Relaxed structures from a DFT study of Al on Si's site at the Si core of the 90° Shockley partial in SiC (F-43m)

They can include metastable forms and reference structures, such as a clean host or a free molecule. Learned potentials proposed many of the starting structures, and made any amorphous part.

The defect in the dipole's cell (AlC288Si287, charge -1), relaxed in r2SCAN:
576
Lattice="15.0888 -15.1411 0.0158 16.9147 15.1411 -0.0209 0 0 12.3218" pbc="T T T"
Si 17.461 -12.288 0.012
C 12.055 -10.415 0.011
Si 13.838 -9.778 0.01
C 8.443 -7.88 0.018
C 13.825 -7.884 0.007
Si 15.609 -7.255 0.006
C 15.647 -5.364 0.006
C 20.928 -5.381 0.006
Si 22.699 -4.787 0.022
Si 6.603 -4.689 0.016
Si 17.432 -4.735 0.003
C 22.753 -2.9 0.024
C 27.843 -2.916 0.007
C 6.525 -2.802 0.009
C 17.54 -2.845 0.001
Si 2.866 -2.199 0.01
Si 14.033 -2.199 0
C 2.612 -0.31 0.032
C 14.299 -0.314 0.001
Si 0.811 0.32 0.004
Si 6.058 0.352 0.021
C 16.28 2.211 -0.003
C 27.268 2.159 0.006
Si 18.08 2.843 -0.006
Si 29.045 2.831 -0.006
Si 12.825 2.899 -0.001
C 18.153 4.734 0
C 23.549 4.684 0.029
C 12.868 4.767 0.005
Si 25.352 5.337 0.006
Si 14.629 5.378 0.002
Si 19.95 5.356 0.005
C 9.339 7.244 -0.004
C 14.635 7.256 0.005
C 19.965 7.253 0.003
Si 11.103 7.852 0.019
Si 16.399 7.888 0
Si 21.756 7.891 0.008
C 11.08 9.716 0.047
C 16.359 9.774 -0.005
C 21.728 9.79 -0.002
Si 12.825 10.355 0.005
Si 18.124 10.409 -0.007
C 18.02 12.297 -0.018
Si 14.468 12.908 -0.018
Si 10.915 0.502 0.137
Si 23.544 2.759 0.065
Si 24.522 -2.323 0.17
C 25.055 -0.499 0.606
Si 8.823 0.515 1.18
C 26.59 -0.493 1.316
C 9.449 -2.746 1.383
C 13.053 -12.935 1.547
C 14.739 -10.407 1.549
C 20.032 -10.37 1.53
Si 16.508 -9.773 1.547
C 11.131 -7.886 1.548
C 16.493 -7.886 1.545
C 21.776 -7.881 1.537
Si 12.93 -7.251 1.548
Si 18.262 -7.252 1.544
Si 23.546 -7.294 1.549
C 12.968 -5.352 1.548
C 18.294 -5.37 1.543
Si 20.067 -4.754 1.545
Si 14.77 -4.728 1.546
Si 9.374 -4.635 1.501
C 20.15 -2.869 1.54
C 3.8 -2.817 1.547
C 14.88 -2.836 1.548
Si 11.316 -2.156 1.517
Si 16.694 -2.205 1.539
C 22.172 -0.381 1.489
C 16.938 -0.318 1.526
Si 18.76 0.311 1.498
Si 30.173 0.312 1.511
C 3.262 2.226 1.533
C 13.651 2.222 1.54
C 18.961 2.199 1.528
C 8.453 2.336 1.456
Si 15.425 2.849 1.54
Si 20.795 2.806 1.533
Si 4.987 2.897 1.517
Si 10.205 2.951 1.524
C 15.496 4.737 1.542
C 20.846 4.71 1.543
C 26.244 4.669 1.54
C 10.222 4.802 1.537
Si 6.698 5.401 1.506
Si 11.99 5.383 1.544
Si 17.274 5.368 1.541
C 17.287 7.258 1.541
Si 13.747 7.874 1.547
Si 19.068 7.89 1.541
C 13.711 9.751 1.548
C 19.032 9.784 1.535
Si 15.46 10.395 1.536
Si 20.814 10.428 1.537
C 15.366 12.281 1.524
Si 17.105 12.929 1.523
C 16.885 14.821 1.519
Si 14.816 -12.296 1.551
Si 11.132 -9.8 1.553
Si 7.546 -7.218 1.561
C 23.542 -5.445 1.559
C 7.548 -5.291 1.551
Si 25.29 -4.838 1.625
Si 21.924 -2.272 1.554
Si 26.964 -2.328 1.555
Si 5.59 -2.161 1.579
C 5.331 -0.264 1.614
C 11.763 -0.297 1.584
Si 3.483 0.338 1.565
Si 13.499 0.326 1.556
Si 26.27 2.731 1.552
Si 22.655 5.333 1.568
C 11.988 7.247 1.556
C 22.667 7.253 1.55
C 25.262 -2.994 1.715
C 24.384 2.109 1.657
Si 23.92 0.234 1.87
C 9.134 -0.199 2.885
Al 8.563 -2.108 3.026
C 29.277 -0.336 3.011
Si 21.34 0.269 3.019
Si 27.402 0.266 2.964
Si 7.583 2.945 3.012
C 7.58 4.804 3.041
C 15.715 -12.928 3.089
Si 17.467 -12.29 3.092
C 12.052 -10.422 3.089
C 17.396 -10.404 3.087
Si 13.835 -9.781 3.088
Si 19.152 -9.764 3.08
C 8.443 -7.88 3.097
C 13.825 -7.887 3.086
C 19.133 -7.89 3.082
Si 15.608 -7.256 3.085
Si 20.896 -7.275 3.08
Si 10.236 -7.219 3.084
C 15.647 -5.367 3.084
C 20.904 -5.416 3.085
C 10.257 -5.298 3.072
Si 22.669 -4.846 3.092
Si 12.076 -4.697 3.086
Si 17.431 -4.736 3.083
Si 6.631 -4.626 3.096
C 22.676 -3.019 3.089
C 27.846 -2.902 3.102
C 12.16 -2.802 3.095
C 17.536 -2.848 3.08
C 6.539 -2.711 3.1
Si 2.859 -2.203 3.09
Si 14.013 -2.191 3.089
Si 19.325 -2.224 3.077
C 2.62 -0.309 3.088
C 14.298 -0.307 3.111
C 19.547 -0.335 3.056
Si 0.823 0.321 3.071
Si 16.102 0.322 3.085
Si 10.871 0.363 3.087
C 16.286 2.211 3.078
C 21.658 2.157 3.096
C 27.243 2.164 3.065
C 5.827 2.345 3.067
C 11.032 2.256 3.059
Si 18.085 2.839 3.073
Si 29.034 2.821 3.061
Si 12.795 2.861 3.075
C 12.851 4.743 3.083
C 18.157 4.733 3.078
C 23.546 4.683 3.129
Si 25.353 5.335 3.087
Si 9.343 5.4 3.073
Si 14.62 5.365 3.082
Si 19.954 5.356 3.083
C 14.628 7.247 3.085
C 9.338 7.255 3.082
C 19.971 7.258 3.08
Si 11.106 7.848 3.102
Si 16.394 7.883 3.081
Si 21.765 7.903 3.086
C 11.089 9.701 3.129
C 16.355 9.77 3.077
C 21.746 9.812 3.077
Si 12.825 10.359 3.094
Si 18.12 10.405 3.074
C 18.016 12.294 3.065
Si 14.463 12.917 3.056
Si 6.023 0.487 3.216
Si 23.533 2.761 3.185
Si 24.356 -2.347 3.267
C 23.845 -0.513 3.732
Si 8.129 0.508 4.235
C 22.305 -0.502 4.404
C 26.733 -0.38 4.548
C 13.039 -12.939 4.622
Si 14.81 -12.301 4.628
C 14.736 -10.411 4.628
C 20.031 -10.367 4.629
Si 11.15 -9.777 4.629
Si 16.505 -9.776 4.627
C 11.141 -7.873 4.623
C 16.49 -7.889 4.626
C 21.778 -7.88 4.621
Si 18.259 -7.257 4.622
Si 23.546 -7.284 4.637
Si 7.545 -7.221 4.637
Si 12.935 -7.245 4.625
C 12.973 -5.352 4.622
C 18.288 -5.377 4.623
C 23.544 -5.428 4.645
C 7.548 -5.298 4.633
Si 20.06 -4.768 4.622
Si 14.773 -4.729 4.623
Si 9.372 -4.644 4.633
C 20.136 -2.893 4.62
C 3.782 -2.837 4.635
C 14.886 -2.84 4.622
Si 21.906 -2.328 4.611
Si 26.958 -2.271 4.632
Si 5.554 -2.164 4.622
Si 16.696 -2.205 4.62
C 16.941 -0.319 4.62
Si 3.422 0.33 4.646
Si 13.432 0.337 4.647
Si 18.741 0.314 4.602
Si 30.153 0.309 4.571
C 3.255 2.226 4.622
C 13.639 2.223 4.621
C 18.949 2.204 4.617
C 8.437 2.329 4.552
Si 15.422 2.845 4.617
Si 20.775 2.82 4.621
Si 26.34 2.81 4.637
Si 4.983 2.902 4.618
Si 10.195 2.902 4.594
C 15.493 4.735 4.621
C 20.839 4.72 4.627
C 26.28 4.713 4.622
C 10.216 4.772 4.609
Si 22.648 5.344 4.649
Si 6.7 5.398 4.593
Si 11.984 5.371 4.625
Si 17.273 5.364 4.619
C 11.986 7.238 4.638
C 17.286 7.254 4.62
C 22.663 7.259 4.631
Si 13.746 7.867 4.627
Si 19.066 7.884 4.62
C 13.713 9.742 4.628
C 19.028 9.776 4.615
Si 15.459 10.396 4.616
Si 20.808 10.418 4.614
C 15.365 12.286 4.603
Si 17.106 12.93 4.603
C 16.886 14.823 4.585
Si 25.3 -4.826 4.684
C 25.277 -2.974 4.74
C 9.44 -2.759 4.688
Si 11.277 -2.161 4.658
C 5.161 -0.29 4.681
C 11.582 -0.267 4.694
C 24.558 2.143 4.741
Si 24.988 0.261 4.954
C 7.833 -0.287 5.955
Si 21.513 0.26 6.048
Si 8.338 -2.15 6.091
C 19.635 -0.338 6.102
C 29.359 -0.339 6.126
Si 27.567 0.265 6.082
C 21.69 2.158 6.138
C 5.876 2.253 6.143
Si 7.589 2.933 6.1
C 7.578 4.792 6.129
Si 9.344 5.387 6.147
C 18.02 12.297 6.15
Si 14.468 12.908 6.144
C 15.709 -12.928 6.17
Si 17.461 -12.288 6.171
C 12.055 -10.415 6.171
C 17.396 -10.399 6.168
Si 13.838 -9.778 6.17
Si 19.15 -9.746 6.161
C 8.443 -7.881 6.178
C 13.825 -7.884 6.167
C 19.138 -7.871 6.163
Si 15.609 -7.255 6.166
Si 20.906 -7.256 6.161
Si 10.244 -7.24 6.168
C 15.647 -5.364 6.165
C 20.928 -5.381 6.166
C 10.277 -5.341 6.158
Si 22.699 -4.787 6.183
Si 6.603 -4.691 6.17
Si 12.09 -4.714 6.164
Si 17.432 -4.735 6.163
C 22.753 -2.9 6.184
C 27.843 -2.916 6.169
C 6.523 -2.804 6.168
C 12.207 -2.823 6.165
C 17.54 -2.845 6.161
Si 2.865 -2.199 6.175
Si 14.033 -2.199 6.165
Si 19.336 -2.221 6.152
C 2.612 -0.31 6.194
C 14.298 -0.314 6.164
Si 0.811 0.32 6.165
Si 16.092 0.322 6.152
Si 6.059 0.352 6.171
C 16.28 2.211 6.159
C 27.268 2.159 6.166
C 11.072 2.348 6.152
Si 18.079 2.842 6.155
Si 23.544 2.759 6.226
Si 29.045 2.831 6.154
Si 12.824 2.897 6.159
C 18.153 4.733 6.162
C 23.549 4.683 6.19
C 12.867 4.766 6.166
Si 25.352 5.336 6.166
Si 14.628 5.377 6.163
Si 19.95 5.356 6.166
C 9.339 7.243 6.158
C 14.634 7.255 6.167
C 19.965 7.253 6.163
Si 11.103 7.852 6.18
Si 16.398 7.887 6.161
Si 21.756 7.89 6.167
C 11.08 9.716 6.208
C 16.358 9.774 6.158
C 21.728 9.789 6.158
Si 12.825 10.355 6.167
Si 18.123 10.409 6.155
Si 24.522 -2.323 6.331
Si 10.916 0.499 6.294
C 25.055 -0.499 6.767
Si 8.815 0.501 7.324
C 26.59 -0.493 7.477
C 9.413 -2.735 7.626
C 22.172 -0.381 7.65
C 8.45 2.319 7.625
C 13.053 -12.936 7.707
Si 14.816 -12.296 7.711
C 14.74 -10.407 7.709
C 20.032 -10.369 7.691
Si 11.134 -9.804 7.714
Si 16.508 -9.773 7.708
C 11.133 -7.892 7.71
C 16.493 -7.886 7.706
C 21.775 -7.881 7.698
Si 12.931 -7.254 7.709
Si 18.263 -7.253 7.704
Si 23.545 -7.294 7.711
Si 7.547 -7.226 7.72
C 12.971 -5.354 7.709
C 18.294 -5.37 7.704
C 23.541 -5.445 7.72
C 7.551 -5.297 7.71
Si 20.067 -4.754 7.706
Si 9.373 -4.66 7.671
Si 14.774 -4.73 7.707
C 20.151 -2.869 7.7
C 3.821 -2.813 7.717
C 14.886 -2.837 7.709
Si 21.924 -2.272 7.714
Si 26.963 -2.329 7.716
Si 11.34 -2.155 7.688
Si 16.698 -2.205 7.7
Si 5.613 -2.147 7.726
C 11.758 -0.299 7.75
C 16.939 -0.318 7.687
Si 3.484 0.34 7.724
Si 13.5 0.326 7.719
Si 18.762 0.311 7.659
Si 30.173 0.312 7.672
C 3.262 2.227 7.694
C 13.649 2.22 7.701
C 18.962 2.2 7.689
Si 26.27 2.73 7.713
Si 15.424 2.849 7.701
Si 20.795 2.806 7.694
Si 4.986 2.899 7.675
Si 10.2 2.945 7.684
C 15.495 4.737 7.703
C 20.847 4.71 7.704
C 26.244 4.667 7.7
C 10.219 4.796 7.699
Si 22.655 5.332 7.728
Si 6.697 5.401 7.668
Si 11.988 5.38 7.705
Si 17.274 5.368 7.702
C 11.987 7.244 7.717
C 17.289 7.259 7.702
C 22.667 7.253 7.711
Si 13.746 7.873 7.708
Si 19.07 7.892 7.701
C 13.711 9.75 7.71
C 19.038 9.787 7.697
Si 15.46 10.395 7.698
Si 20.821 10.432 7.696
C 15.366 12.281 7.686
Si 17.105 12.929 7.686
C 16.885 14.821 7.68
Si 25.29 -4.838 7.786
C 5.338 -0.258 7.773
C 24.384 2.109 7.818
C 25.261 -2.994 7.876
Si 23.92 0.234 8.03
C 9.092 -0.273 9.055
Si 27.401 0.266 9.125
C 15.716 -12.928 9.25
C 17.396 -10.404 9.248
Si 13.836 -9.783 9.249
Si 19.151 -9.764 9.241
C 13.826 -7.889 9.247
C 19.132 -7.89 9.243
Si 15.609 -7.257 9.246
Si 20.895 -7.274 9.24
Si 10.24 -7.231 9.246
C 15.649 -5.368 9.245
C 20.903 -5.416 9.245
C 10.261 -5.307 9.233
Si 12.084 -4.704 9.248
Si 17.433 -4.736 9.244
C 17.539 -2.849 9.241
Si 19.327 -2.224 9.238
Si 8.607 -2.105 9.184
C 2.623 -0.308 9.248
C 19.548 -0.335 9.217
C 29.276 -0.336 9.172
Si 0.824 0.321 9.232
Si 16.105 0.322 9.246
Si 21.341 0.27 9.179
C 11.016 2.239 9.219
C 16.287 2.212 9.238
C 27.243 2.164 9.226
C 5.824 2.349 9.229
Si 18.087 2.841 9.234
Si 29.034 2.819 9.222
Si 7.58 2.944 9.174
Si 12.789 2.853 9.236
C 12.846 4.736 9.244
C 18.159 4.735 9.239
C 7.58 4.802 9.202
Si 25.353 5.332 9.248
Si 9.342 5.398 9.234
Si 14.617 5.362 9.243
Si 19.957 5.36 9.243
C 14.627 7.245 9.246
C 9.337 7.253 9.243
C 19.976 7.265 9.241
Si 16.395 7.882 9.242
Si 21.772 7.908 9.246
C 16.357 9.77 9.238
C 21.761 9.83 9.237
Si 18.123 10.407 9.235
C 18.022 12.296 9.226
Si 14.461 12.917 9.217
Si 17.468 -12.289 9.253
C 12.053 -10.425 9.25
C 8.443 -7.883 9.258
Si 22.668 -4.845 9.253
Si 6.655 -4.634 9.256
C 22.675 -3.019 9.25
C 27.845 -2.903 9.263
C 12.172 -2.806 9.257
C 6.644 -2.67 9.254
Si 2.868 -2.199 9.251
Si 14.027 -2.193 9.251
C 14.3 -0.308 9.272
Si 10.865 0.345 9.251
C 21.659 2.157 9.257
Si 23.533 2.76 9.347
C 23.546 4.683 9.29
Si 11.106 7.847 9.263
C 11.089 9.7 9.29
Si 12.824 10.358 9.255
Si 24.356 -2.347 9.428
Si 6.018 0.496 9.377
C 23.844 -0.513 9.893
Si 8.109 0.507 10.419
C 22.305 -0.502 10.565
C 26.733 -0.38 10.709
Si 30.153 0.309 10.732
C 8.439 2.322 10.708
C 16.887 14.824 10.745
C 13.039 -12.939 10.784
Si 14.81 -12.302 10.789
C 14.736 -10.411 10.79
C 20.03 -10.365 10.791
Si 11.152 -9.781 10.79
Si 16.506 -9.776 10.788
C 11.143 -7.878 10.784
C 16.49 -7.889 10.787
C 21.777 -7.879 10.78
Si 18.26 -7.257 10.784
Si 23.546 -7.283 10.798
Si 7.546 -7.227 10.799
Si 12.937 -7.248 10.786
C 12.976 -5.354 10.782
C 18.289 -5.377 10.785
C 23.543 -5.428 10.805
C 7.55 -5.3 10.795
Si 20.061 -4.767 10.784
Si 25.299 -4.826 10.845
Si 9.37 -4.661 10.785
Si 14.777 -4.73 10.785
C 20.136 -2.893 10.782
C 3.804 -2.832 10.786
C 14.892 -2.841 10.783
C 9.405 -2.735 10.767
Si 21.906 -2.328 10.772
Si 26.958 -2.272 10.793
Si 11.297 -2.156 10.812
Si 16.7 -2.205 10.781
Si 5.579 -2.148 10.795
C 5.164 -0.284 10.844
C 16.943 -0.319 10.781
Si 3.421 0.331 10.809
Si 13.436 0.338 10.808
Si 18.743 0.315 10.763
C 3.255 2.227 10.783
C 13.638 2.222 10.78
C 18.95 2.205 10.777
Si 15.423 2.846 10.777
Si 20.775 2.821 10.782
Si 26.34 2.81 10.799
Si 4.982 2.905 10.782
Si 10.195 2.901 10.759
C 15.493 4.735 10.782
C 20.84 4.721 10.788
C 26.28 4.712 10.784
C 10.215 4.769 10.769
Si 22.648 5.344 10.81
Si 6.699 5.401 10.753
Si 11.983 5.37 10.787
Si 17.274 5.365 10.78
C 11.986 7.237 10.799
C 17.288 7.256 10.781
C 22.664 7.26 10.792
Si 13.746 7.867 10.788
Si 19.069 7.887 10.781
C 13.713 9.742 10.788
C 19.034 9.78 10.775
Si 15.459 10.396 10.776
Si 20.815 10.423 10.777
C 15.365 12.286 10.762
Si 17.106 12.931 10.762
C 25.276 -2.974 10.901
C 11.58 -0.268 10.853
C 24.558 2.143 10.903
Si 24.988 0.261 11.115
C 7.834 -0.283 12.13
Si 21.513 0.26 12.21
Si 27.567 0.265 12.243
C 15.709 -12.928 12.332
C 17.396 -10.4 12.329
Si 19.15 -9.746 12.324
C 19.138 -7.871 12.324
Si 20.906 -7.255 12.322
Si 10.244 -7.238 12.324
C 10.277 -5.338 12.308
Si 12.09 -4.712 12.322
C 12.208 -2.822 12.318
Si 19.337 -2.221 12.314
Si 8.342 -2.147 12.264
C 19.635 -0.338 12.263
C 29.359 -0.339 12.287
Si 16.093 0.322 12.312
C 21.69 2.158 12.299
C 5.877 2.254 12.306
C 11.075 2.351 12.311
Si 7.59 2.937 12.26
C 7.577 4.795 12.285
Si 9.344 5.388 12.308
